In-Ga-O in the amorphous phase (In:Ga at. ratio 1:2), O atom (neighbours Ga at 1.90 Å (which has 4 O), Ga at 1.97 Å (5 O), In at 2.20 Å (5 O), In at 2.24 Å (6 O); 2.45 Å from the defect) at an O vacancy holding one H (charge +1; as H on metal; the missing O was bonded to 1 In and 2 Ga; nearest metals Ga at 1.7 Å, In at 2.0 Å, Ga at 2.6 Å, Ga at 3.3 Å and In at 3.4 Å) / HSE06 ΔSCF on r²SCAN geometries (remark: not checked against measurements; a learned potential made the glass; without the cell's charged background, about 0.2 eV higher per unit of positive charge) / O 1s binding energy relative to the average for oxygen in the defect-free film 0.64 eV
α-TeO2 in P41212, Pt on Te's site / DD-RSH-CAM / ZPL of the conduction-band-to-defect transition (initial charge state -1) 3.00 eV / lattice relaxation energy for electron capture by the -1 charge state 1.30 eV / average phonon energy for electron capture in charge state -1 58 meV / lower bound to the Huang-Rhys S factor for electron capture at a centre in charge state -1 22.3 / classical barrier for nonradiative electron capture in the -1 charge state 0.55 eV / emission peak energy for radiative electron capture in charge state -1 1.69 eV
Si3N4 on the polar faces of GaN, N atom (bonded to 4 Ga at 1.92 to 1.97 Å; 3.2 Å from the defect's centre; 6.0 Å into the GaN from the interface at the N face (000-1) of GaN) at an N vacancy (charge +1; 6.0 Å into the GaN from the interface at the N face (000-1) of GaN) in a stack / PBEsol ΔSCF on HSE06 geometries (remark: atoms' shifts narrowly missed their lab check; one small model of the interface) / N 1s core-level shift (CLS) from the mean binding energy inside the GaN in the absence of the defect 0.39 eV / N 1s binding energy shift due to initial-state effects, relative to the line averaged over the GaN interior before the defect is introduced 0.45 eV / N 1s core-level shift due to final-state screening, measured from the interior average of the GaN with the defect absent -0.06 eV
hexagonal La₂O₃, complex formed by a Hf dopant on a La site and a H interstitial, charge -1, spin 1/2, about Cs symmetry, nucleus: H with 1 Hf at 2.10 Å and 4 La at 2.53 to 2.90 Å, part of the defect, 5.99 Å from the atom with the most spin / PBEsol on HSE06 geometries (remark: a lower, rearranged state exists; the cell is far too small for this state) / A_iso(¹H) 4.63 MHz / axial component b of the ¹H hyperfine tensor (with A∥ = a + 2b) 0.34 MHz / atomic spin population (Voronoi partitioning) 0.002 electrons
reaction Si₂H₆* + F* → SiH₃SiH₂* + HF* on Si-terminated Mo₃Si(110) precovered with 14.8 F per nm², 1.35 nm² surface supercell / optB88-vdW//rev-vdW-DF2 (remark: the same calculation in rev-vdW-DF2 missed its lab check on clean surfaces' barriers; the layer has a lower arrangement that the search missed; the barrier may be too high, as the path starts above the reactants' lowest state; the surface itself rearranges; the layer rearranges into a higher form than its reference, and a lower one may exist; may include a further rebuilding of the surface; the clean surface was searched harder than the layer; it binds differently on the clean surface) / ETS(covered) − ETS(clean), both relative to the gas phase 2.44 eV
interstitial O atom close to the interface between SiO₂ and 4H-SiC(112̄0), depth of 1.0 Å in amorphous SiO₂ from interface 2, 2 Si neighbor(s) in charge state +2, 2 Si neighbor(s) in charge state -2 / HSE06 hybrid DFT (remark: one site in one model; its rebonding leaves an atom further out short of a bond; this method missed its lab check; includes rebonding) / mass-weighted distortion ΔQ (0/-2) 14.2 amu^½ Å
a Ge dangling bond (backed by two Ge and one Si) near the interface of SiO2 on relaxed Si0.25Ge0.75(001), 0.5 Å into the Si0.25Ge0.75 from interface 2, total charge 0, reaction: Ge• + NH3 → Ge-NH2 + H / r2SCAN meta-GGA (remark: one path at one site in one model; the bonds that change differ from those named; the released atom ends up bonded, not free; not checked against measurements) / ETS − E(DB⁰) − E(NH₃, gas) 0.85 eV / energy of the final state with respect to the neutral dangling bond plus free NH₃ 0.44 eV
Ta in place of one Si atom 0.3 Å below the Si-terminated C49-TiSi2(021) surface, axes a < c < b / rev-vdW-DF2 (remark: the real surface would probably be partly covered by its own adatoms) / h_Ta above the clean-surface top atomic plane -0.17 Å / shift of Ta from its lattice site 0.48 Å / shortest Ta–Si distance 2.67 Å / shortest Ta–Ti distance 2.67 Å / Bader net atomic charge Q(Ta) 0.34 e / max. host atom displacement 0.31 Å
amorphous SiO2 with 4.1 F per nm², etch step (*O)SiF3 + H(g) → *O• + SiHF3(g) (H• breaking the last Si-O back bond, from the Si side; once the site has reacted with 2 HF), at a site where one Si atom starts bonded to F at 1.56, F at 1.57, F at 1.57, O at 1.60 Å, 1.45 nm² cell / transition-state theory on ωB97M-V//r²SCAN+rVV10 with a CCSD(T) cluster correction (remark: this method missed its lab check on barriers; one patch of a glass that a learned potential made; one site of one small amorphous model; other bonds change too; semilocal DFT tends to lower or remove radicals' barriers; the products lie above the transition state; the surface is metastable, as it has a lower form) / log10 of the rate in s⁻¹ at which a free site reacts over the barrier with the gas at 1 Torr, 25 °C -34.2 / log10 of the rate in s⁻¹ at which a free site reacts over the barrier with the gas at 1 Torr, 250 °C -17.3 / log10 of the rate in s⁻¹ at which a free site reacts over the barrier with the gas at 1 Torr, 600 °C -8.4
CdF₂ bulk in Fm-3m, etch reaction CdF2(s) + 2 CH3OH(g) → Cd(OCH3)2(g) + 2 HF(g) / ωB97M-V//r²SCAN+rVV10 (remark: only r2SCAN+rVV10 has a lab check's verdict) / overall ΔE per removed atom 4.11 eV
monoclinic HfO₂ in P2₁/c, No. 14, complex formed by an Y dopant on a Hf site and a H interstitial, most stable geometry for each charge state / HSEsol (remark: the supercell may bias an open shell's anisotropy; not checked against measurements) / strain derivative of the defect formation energy, dE_f/dε, for biaxial tension in the (001) plane, q = +1, EF at the VBM -167 meV/% / strain coefficient of the formation energy for uniaxial stress along [100], tension positive, charge state q = +1, EF = VBM -28 meV/%
CH₂CH₂OH adsorbed on Mo(110) with a precoverage of 1.7 C₆H₆ nm⁻², 1.75 nm² surface supercell / rev-vdW-DF2 / O–H bond length in the adsorbate 0.99 Å